Computed values

Compound & Space group & Theory & Remark & Result \\
\hline
monoclinic V$_2$Mo & C2/m, monoclinic & r2SCAN & metallic, and in good metals electrons carry most of the heat & K/G 4.00; longitudinal wave speed c$_L$ 6.09 km/s; transverse sound velocity 2.64 km/s; average speed of sound 2.98 km/s; Debye temp. 368 K; minimum lattice thermal conductivity 1.1 W/(m·K) \\
rhombohedral Ti$_2$Se$_3$ & R-3c, rhombohedral & r2SCAN & - & magnetisation μ$_{0M}$ 0.22 T; spin polarization at E$_F$ 100 % \\
rhombohedral TlSr$_2$AtO$_6$ & R3, rhombohedral & r2SCAN & - & principal EFG component V$_{zz}$ at the Tl site 4.36 ×10²¹ V/m²; (V$_{xx}$ − V$_{yy}$)/V$_{zz}$ at the Tl site 0.00; principal EFG component V$_{zz}$ at the At site -1.57 ×10²¹ V/m²; (V$_{xx}$ − V$_{yy}$)/V$_{zz}$ at the At site 0.00 \\
tetragonal RhPd$_2$In$_4$ & I4/mmm, tetragonal & r2SCAN & - & L* 72; CIELAB a* (+ red, − green) 0.00; CIELAB b* (+ yellow, − blue) -3; C*$_{ab}$ 3 \\
C14 ScFe$_2$ & - & r2SCAN & - & R(450 nm) 52 %; R(550 nm) 56 %; R(633 nm) 57 %; R(650 nm) 57 % \\
monoclinic K$_2$Rh$_2$NpSe$_6$ & C2/m, monoclinic & r2SCAN+rVV10 & - & Np spin moment magnitude (with SOC) 2.87 μB \\
triclinic AgPdF$_6$ & P-1, triclinic & r2SCAN & - & C44 26.0 GPa; C55 20.8 GPa; C66 14.9 GPa; C14 11.1 GPa; C15 -7.5 GPa; C16 1.3 GPa \\
trigonal Ag$_2$Ga$_7$ & P-31m, trigonal & r2SCAN & - & principal EFG component V$_{zz}$ at the Ag site -2.70 ×10²¹ V/m²; (V$_{xx}$ − V$_{yy}$)/V$_{zz}$ at the Ag site 0.00 \\
Sc6Co5Ni & Cmmm & r2SCAN & - & plasma frequency ω$_p$ 4.44 eV; root-mean-square Fermi velocity 5.78 ×10⁵ m/s; ρ·λ 15.0 ×10⁻¹⁶ Ω m²; minimum unscreened plasma frequency 4.34 eV; Drude plasma energy (maximum over directions) 4.50 eV; product of resistivity and electron mean free path along the most favourable axis 14.5 ×10⁻¹⁶ Ω m² \\
monoclinic Zr$_6$C$_2$NS$_3$ & C2/m, monoclinic & r2SCAN & - & plasma frequency ω$_p$ 3.99 eV; root-mean-square Fermi velocity 4.17 ×10⁵ m/s; ρ·λ 14.1 ×10⁻¹⁶ Ω m²; minimum unscreened plasma frequency 1.41 eV; Drude plasma energy (maximum over directions) 4.83 eV; product of resistivity and electron mean free path along the most favourable axis 9.90 ×10⁻¹⁶ Ω m² \\
orthorhombic Ca$_4$Ni$_3$Zn & Pmm2, orthorhombic & r2SCAN & - & σ$_{abs}$/V for a small spherical nanoparticle in water at λ = 400–700 nm 22 μm²/μm³; σ$_{abs}$/V for a small spherical nanoparticle in water at λ = 700–1350 nm 7.4 μm²/μm³ \\
trigonal NbMoGaC & P-3m1, trigonal & r2SCAN & - & Fermi-level DOS projected onto Nb 4d orbitals (per eV per Nb atom) 0.73; Fermi-level DOS projected onto Mo 4d orbitals (per eV per Mo atom) 0.73; Fermi-level DOS projected onto Ga 4s orbitals (per eV per Ga atom) 0.072; Fermi-level DOS projected onto Ga 4p orbitals (per eV per Ga atom) 0.16; Fermi-level DOS projected onto C 2p orbitals (per eV per C atom) 0.11 \\